{"compound": "Hg1 S2 Zn1", "space_group": "P3m1", "system": "at 2 GPa", "method": "HSE06@PBE", "theoretical band gap [eV]": 1.5}
{"compound": "O6 Th1 Zr2", "space_group": "C2/m", "method": "r2SCAN", "theoretical band gap [eV]": 5.0}
{"compound": "Bi2 S1 Se1 Te1", "space_group": "P2/m", "method": "revPBE+D3(BJ)", "remark": "doubtful: the gap is so narrow that the bands may be crossed or inverted", "theoretical band gap [eV]": 0.1}
{"compound": "As3 Ca5 H1", "space_group": "P6_3/mcm", "system": "-1% biaxial strain in the (0001) plane", "method": "B3LYP", "theoretical band gap [eV]": 1.6}
{"compound": "O8 Ti3 Zr1", "space_group": "P2/m", "system": "-3% biaxial strain in the (010) plane", "method": "LDA", "theoretical band gap [eV]": 1.9}
{"compound": "cubic Cs2AgInCl6", "method": "HSE06", "theoretical band gap [eV]": 2.4}
{"compound": "Ga4 Na9", "space_group": "Cmcm", "system": "-1.5% biaxial strain in the (001) plane", "method": "PBEsol", "theoretical band gap [eV]": 0.0}
{"compound": "cubic Rb2Te", "method": "HSE03", "theoretical band gap [eV]": 2.5, "measured": "Rb2Te (phase not stated): band gap = 3.3 eV"}